Calculations on interstitial P (Pᵢ) diffusion in wolfram (W) (space group Pm3̄n, #223) (at 1 bar P2, assuming a dilute solution and no compound formation) with RPBE + harmonic transition-state theory on rescaled r2SCAN geometries and vibrations (remark: not checked against measurements) yield a log10 of the permeability in atoms/(m s) (100 °C) of -30.4, a log10 of the permeability in atoms/(m s) (400 °C) of -9.0 and a log10 of the permeability in atoms/(m s) (800 °C) of 0.9.